| Crystal | System | Functional | ⁶⁹Ga nuclear quadrupole coupling eQV_zz/h [MHz] | Voronoi spin population of the atom [electrons] |
|---|---|---|---|---|
| hexagonal GaN | pair made of a scandium atom occupying a gallium lattice site and a boron atom occupying a gallium lattice site, charge +1, spin 1/2, about Cs symmetry, nucleus: Ga with 4 N at 1.92 to 2.03 Å, 5.22 Å from the atom with the most spin, mean of 2 alike | PBEsol on HSE06 geometries | 20.1 | 0.000 |